Computed values

InSbSeTe$_{2}$ (space group R3m, #160), As on the Te site (6-fold site), 1 out of 14 / r2SCAN+D3(BJ) / lattice constant a 4.182 Å / lattice constant c 29.65 Å / mean distance from the doped site to its 6 nearest neighbours 3.013 Å / change in volume per atom -0.849 %
NbTa$_{2}$K$_{3}$O$_{9}$ (space group P4/mmm, #123), neutral Nb-on-Ta antisite defect, vs. pure elements, 30 atoms/cell / SevenNet-0 (machine-learned potential) / defect formation energy 1.1 eV